Calculated properties

Q: What does DFT-HSE06 give for cadmium selenate (space group Cmcm) (in the unit cell of MgSeO4)?
A: The calculated band gap Eg is 4.06 eV.

Task: estimate the HSE06@PBE result for W2MoO9 (space group Cmmm) (+2% uniaxial strain along [010], other dimensions held).
Answer: calculated band gap Eg 1.83 eV

Task: estimate the SevenNet-0 (machine-learned potential) result for ordered Mg0.75Zn0.25O (space group Pm-3m).
Answer: lowest Γ-point phonon frequency excluding acoustic modes (imaginary reported as negative) 165.9 cm-1

Q: What does DFT-r2SCAN give for Au2NiF5 (space group Cmcm)?
A: The calculated band gap on the k-point mesh, which may exceed the true gap (0 if below 0.1 eV) is 0.00 eV.

Q: What does DFT-PBEsol give for ordered Ta0.5Nb0.5C (space group P4/mmm)?
A: The mean Fermi velocity ⟨vF⟩ is 8.609 10⁵ m/s.

Task: estimate the DFT-PBEsol result for Mn2CoNiSb2 (space group R3m) (at 12 GPa).
Answer: volumetric change -7.114 %

Task: estimate the MACE-MPA-0 (machine-learned potential) result for Sr3HfTi2O9 (space group P-3m1).
Answer: lowest Γ-point phonon frequency excluding acoustic modes (imaginary reported as negative) -45.71 cm-1

Task: estimate the GFN1-xTB (tight binding) result for a 2D form of niobium diselenide (biaxially strained in plane by -1.2%) (remark: without LO-TO splitting).
Answer: top zone-centre optical mode 276 cm-1

Q: What does PET-OMat-S (machine-learned potential) give for Fe5Co4Pd (space group P4/m)?
A: The heat of formation is -0.01 eV per atom.

Task: estimate the WC result for a sheet of GeS2.
Answer: ionisation energy 5.55 eV

Task: estimate the GW (G0W0@LDA) result for B1 lithium hydride.
Answer: calculated band gap Eg 4.63 eV

Task: estimate the DFT-PBEsol result for Li4ScNbN4 (space group P2/m).
Answer: hole effective mass mh* harmonically averaged over directions 0.479 m_e